PtNi₃Pd₈ (space group No. 1) / PBEsol (remark: doubtful: the cell and its end members may not have kept one structure) / energy of mixing from Pd2Ni and Pd2Pt in the C2/m structure: 15.58 meV/atom
CuBSe₂ (space group No. 12) / AM05 / density of states within about 0.4 eV of the Fermi level: 0.212 states/eV per atom
AuKBr₃ (space group No. 12) / PET-OMat-S+D3(BJ) (machine-learned potential) / volume: 31.8 Å³ per atom
CuPdV₃(110) surface (space group No. 107), slab thickness = 8.5 Å / MACE-MPA-0 (machine-learned potential) / surface energy: 1.79 J/m²